First-principles data

formula & symmetry & functional & volume per atom [Å³/atom] \\
\hline
Pt$_3$Cu$_5$ & P4mm & DFT (PBEsol) & 12.9 \\